NaH₂F₃ (P-1); hybrid DFT (HSE06); computed minimum direct energy gap 9.62 eV
Cs₅GdS₄ (P-42m); DFT (PBE); density 2.81 g/cc; ΔE vs. competing phases 131 meV atom⁻¹; E_coh 3.17 eV atom⁻¹
FeThI₅Br (P1); r²SCAN+U; volume per atom 42.5 Å³ per atom
EuPdSi (I4₁md); DFT (r2SCAN); shear modulus μ 30 GPa; elastic modulus (E) 81 GPa